Simulation summary

We ran DD-PBE0 on r²SCAN geometries on Al_i in a-Si:H ([H] = 10 at.%) (q = +1 e, Fermi level in mid-gap, arithmetic mean over the global-minimum sites of the cells) (remark: not checked against measurements; a learned potential made the glass; the glass settled further in some cells) and found that its dissolution energy with respect to a free Al atom is -3.41 eV. We ran RPBE on rescaled r²SCAN geometries on Cl bound to the Al vacancy in cubic AlMo3 [Pm-3n] (Cl coordinated by 11 Mo, vacancy formation energy included, Cl from HCl releasing H2, removed Al referenced to elemental Al) (remark: not checked against measurements) and found that its E_sol (no ZPE) is 5.62 eV and its impurity solution energy after r2SCAN zero-point correction is 5.60 eV.